When the reaction HfCl4 → HfCl3* + Cl* at a full inhibitor layer of FC6H4NH2 (bound by FC6H4NH2 + OH* → C6H5NF* + H2O; 3.3 per nm²), less one molecule per cell, on amorphous HfO2 with 6.7 OH per nm² (1.19 nm² cell) is calculated with r²SCAN+rVV10 (remark: one patch of a glass that a learned potential made), the q_Bader of the reacting O atom at the transition state is -1.38 e and the q_Bader of the reacting Cl atom at the transition state is -0.69 e.
We ran transition-state theory on ωB97M-V//r²SCAN+rVV10 on the reaction O-H* + Ru(EtCp)2 → O-Ru(EtCp)* + EtCpH (Ru(EtCp)2 = bis(ethylcyclopentadienyl)ruthenium) at a full inhibitor layer of aniline (bound by aniline + OH* → C6H6N* + H2O; 3.3 per nm²) on La2O3(0001) (hexagonal, hydroxylated, 10.0 OH/nm²) (1.20 nm² cell, gas at 10 Pa) (remark: not checked against measurements; from a constrained structure, not a true saddle; the final products' energy is unknown; the slab has a lower form; the surface has many forms, and lower ones may exist; with estimated vibrations) and found that its common logarithm of the net per-site reaction rate in s⁻¹ at 150 °C, competition from other reactions ignored is -66.0, its common logarithm of the net per-site reaction rate in s⁻¹ at 250 °C, competition from other reactions ignored is -53.7 and its common logarithm of the net per-site reaction rate in s⁻¹ at 350 °C, competition from other reactions ignored is -45.3.
We ran r²SCAN+rVV10 on the reaction [C6H6N]* + Ta(NtBu)(NMe2)3 → NMe2* + [C6H6N]Ta(NtBu)(NMe2)2 (Ta(NtBu)(NMe2)3 = (tert-butylimido)tris(dimethylamido)tantalum) at a full inhibitor layer of aniline (bound by aniline → C6H6N* + ½ H2; 5.4 per nm²) on clean Cu(111) (1.48 nm² cell) (remark: not checked against measurements; a surface atom is drawn up, over an unknown barrier; an inhibitor lifts off the surface, over an unknown barrier; from a constrained structure, not a true saddle; the products lie above the transition state) and found that its ETS relative to the separated reactants is 1.40 eV.
We ran rev-vdW-DF2//r²SCAN+rVV10 on the reaction C7H5O2* + H* → PhCOOH at a full inhibitor layer of benzoic acid (bound by PhCOOH + OH* → C7H5O2* + H2O; 3.4 per nm²) on amorphous SiO2 with 4.1 OH/nm² (1.45 nm² cell) (remark: r2SCAN+rVV10 missed its lab check on layers' densities and losses; one patch of a glass that a learned potential made; the slab has a lower form) and found that its reaction energy to the adsorbed products is 0.73 eV, its reaction energy to the separated products is 1.52 eV and its desorption energy E_des of the gas-phase product is 0.79 eV.
When the reaction C3H4F3S* → C3H3F3 + SH* at a full inhibitor layer of CF3C2H4SH (bound by CF3C2H4SH → C3H4SF3* + ½ H2; 5.7 per nm²) on bare Ru(0001) (1.57 nm² cell) is calculated with optB88-vdW//r²SCAN+rVV10 (remark: r2SCAN+rVV10 missed its lab check on layers' densities and losses), the ΔE‡ is 1.94 eV, the reaction energy to the adsorbed products is 1.31 eV, the reaction energy to the separated products is 1.73 eV and the desorption energy E_des of the gas-phase product is 0.42 eV.
We ran HSE06-D3(BJ)//r²SCAN+rVV10 on the reaction Mo(PhEt)2 → Mo(PhEt)* + PhEt (Mo(PhEt)2 = bis(ethylbenzene)molybdenum) on fully OH-covered 4H-SiC(0001) with one OH on each top Si site (0.98 nm² cell) (remark: r2SCAN+rVV10 missed its lab check on barriers; a lower path may exist; crowded by its periodic images; on the hexagonally stacked one of this polytype's two terraces; the path was followed in a higher electronic state; the saddle covers only part of the step; the saddle may be that of another motion) and found that its ETS relative to the separated reactants is 1.37 eV.
We ran transition-state theory on optB88-vdW//r²SCAN+rVV10 on the reaction O-[C6H11]* + Ru(EtCp)2 → O-Ru(EtCp)* + [C6H11]EtCp* (Ru(EtCp)2 = bis(ethylcyclopentadienyl)ruthenium) at a full inhibitor layer of 3-hexyne (bound by hexyne + H* → C6H11*; 2.8 per nm²), less one molecule per cell, on model of the native oxide film on cobalt, wurtzite CoO(0001) with bridging OH at a surface density of 5.7 nm⁻² (1.40 nm² cell, gas at 10 Pa) (remark: not checked against measurements; a higher saddle may lie on the way; an unconfirmed saddle; this method nearly closes the oxide's gap; with estimated vibrations) and found that its log10 of the forward rate constant from the adsorbed state (s⁻¹) at 250 °C is -17.6.
We ran transition-state theory on r²SCAN+rVV10 on the reaction [C8H17O3P]H* + Hf(NMe2)4 → [C8H17O3P]Hf(NMe2)3* + HNMe2 (Hf(NMe2)4 = tetrakis(dimethylamido)hafnium) at a full inhibitor layer of octylphosphonic acid (bound by OctPO3H2 → PC8H18O3* + ½ H2; 5.4 per nm²), less one molecule per cell, on bare W(110) (1.48 nm² cell, gas at 10 Pa) (remark: not checked against measurements; from a constrained structure, not a true saddle; the final products' energy is unknown; the reference layer relaxed to a lower form; with estimated vibrations) and found that its common logarithm of the net per-site reaction rate in s⁻¹ at 150 °C, competition from other reactions ignored is -66.1, its common logarithm of the net per-site reaction rate in s⁻¹ at 250 °C, competition from other reactions ignored is -54.8 and its common logarithm of the net per-site reaction rate in s⁻¹ at 350 °C, competition from other reactions ignored is -47.0.
When the reaction [C6H5N]H* + Si(NCO)4 → [C6H5N]Si(NCO)3* + HNCO at a full inhibitor layer of aniline (bound by aniline → C6H6N* + ½ H2; 2.6 per nm²) on clean Mo(110) (1.54 nm² cell, gas at 10 Pa) is calculated with transition-state theory on r²SCAN+rVV10 (remark: not checked against measurements; a higher saddle may lie on the way; no saddle was found; the products lie above the transition state; with estimated vibrations), the log10 of the reaction probability at 250 °C is -12.7.
When the reaction O-H* + Ru(tmm)(CO)3 → O-Ru(CO)3(tmm·H)* (Ru(tmm)(CO)3 = tricarbonyl(trimethylenemethane)ruthenium) at a full inhibitor layer of acetylacetone (enol) (bound by Hacac + OH* → C5H7O2* + H2O; 2.5 per nm²), less one molecule per cell, on disordered RuO2 on Ru(0001) with an OH density of 3.8 nm⁻² (ruthenium native-oxide model) (1.57 nm² cell) is calculated with rev-vdW-DF2//r²SCAN+rVV10 (remark: not checked against measurements; from a constrained structure, not a true saddle; its electronic state is in doubt; one patch of a glass that a learned potential made; the true top may be higher), the ETS relative to the separated reactants is 0.46 eV and the ΔETS, inhibited minus uninhibited surface, each at its best site is 0.36 eV.
When the reaction O-H* + MoCl5 → O-MoCl4* + HCl at a full inhibitor layer of FC6H4NH2 (bound by FC6H4NH2 + OH* → C6H5NF* + H2O; 3.6 per nm²), less one molecule per cell, on amorphous Al2O3 with 7.2 OH/nm² (1.11 nm² cell) is calculated with r²SCAN+rVV10 (remark: not checked against measurements; one patch of a glass that a learned potential made; other bonds change too; the slab has a lower form), the final-state energy with products adsorbed, relative to reactants at infinite separation is -0.78 eV and the overall reaction energy, separated reactants to separated products is -0.80 eV.
We ran transition-state theory on HSE06-D3(BJ)//r²SCAN+rVV10 on the reaction Ru(tmm)(CO)3 → Ru(tmm)(CO)2* + CO (Ru(tmm)(CO)3 = tricarbonyl(trimethylenemethane)ruthenium) at a full inhibitor layer of aniline (bound by aniline + OH* → C6H6N* + H2O; 2.7 per nm²), less one molecule per cell, on amorphous MoO3 with 4.1 OH/nm² (model of the native oxide on Mo) (1.46 nm² cell, gas at 10 Pa) (remark: not checked against measurements; a structure isn't fully relaxed; from a constrained structure, not a true saddle; one patch of a glass that a learned potential made; with estimated vibrations) and found that its common logarithm of the net per-site reaction rate in s⁻¹ at 150 °C, competition from other reactions ignored is -14.3, its common logarithm of the net per-site reaction rate in s⁻¹ at 250 °C, competition from other reactions ignored is -11.5 and its common logarithm of the net per-site reaction rate in s⁻¹ at 350 °C, competition from other reactions ignored is -9.5.
We ran transition-state theory on optB88-vdW//r²SCAN+rVV10 on the reaction [C4H10O3Si]H* + RuO4 → [C4H10O3Si]ORuO2(OH)* at a full inhibitor layer of butyltrihydroxysilane (bound by Si(nBu)(OH)3 → SiC4H11O3* + ½ H2; 5.6 per nm²) on TiN (100), bare (1.78 nm² cell, gas at 10 Pa) (remark: not checked against measurements; with estimated vibrations) and found that its Arrhenius activation energy of the reaction from the adsorbed state at 250 °C is 1.13 eV, its log10 of the forward rate constant from the adsorbed state (s⁻¹) at 250 °C is -0.1, its log10 of the back-reaction rate constant in s⁻¹ at 250 °C is -5.7 and its log10 of the reaction probability at 250 °C is -10.5.
We ran transition-state theory on HSE06-D3(BJ)//r²SCAN+rVV10 on the reaction O-H* + Ru(C6H6)(chd) → O-Ru(chd)(C6H6·H)* (Ru(C6H6)(chd) = (benzene)(1,3-cyclohexadiene)ruthenium) on β-Si3N4(0001) with 6.0 OH and 6.0 NH per nm² (1.50 nm² cell, gas at 10 Pa) (remark: r2SCAN+rVV10 missed its lab check on sticking probabilities; a lower path may exist; the slab has a lower form; with estimated vibrations) and found that its log10 of the forward rate constant from the adsorbed state (s⁻¹) at 250 °C is -3.7.
We ran rev-vdW-DF2//r²SCAN+rVV10 on an inhibitor layer of (dimethylamino)trimethylsilane (bound by SiMe3(NMe2) → SiC5H14N* + ½ H2) on uncovered cubic TaN(100) in a distorted form (1.54 nm² cell) (remark: r2SCAN+rVV10 missed its lab check on layers' densities and losses; its electronic state is in doubt) and found that its full-layer coverage, until sites run out or further molecules gain over 0.7 eV less than the first is 1.9 molecules per nm².